| Compound | Space group | Case | Method | Remark | Result |
|---|---|---|---|---|---|
| GdSnO | No. 129 | neutral Gd vacancy, 24-atom cell | HSE | - | spin polarisation in the vicinity of the Fermi level -3.20 %; total spin magnetic moment of the cell 48.3 μB; largest local spin magnetic moment μ$_{spin}$ 6.908 μB |
| Sr$_2$Ni$_3$ | - | (100) slab, about 8 Å thick, with Ca for the outermost Sr | HISS | - | spin polarisation in the vicinity of the Fermi level -1.72 %; largest local spin magnetic moment μ$_{spin}$ 0.942 μB |
| Ti3CoS6 | R-3 | neutral Ti vacancy (site 1 of 2), 30-atom cell | r²SCAN | doubtful | spin polarisation in the vicinity of the Fermi level 3.92 %; total spin magnetic moment of the cell 2.191 μB |
| EuLaI$_4$ | No. 15 | - | HSE | - | spin polarisation in the vicinity of the Fermi level 18.91 %; largest local spin magnetic moment μ$_{spin}$ 6.994 μB |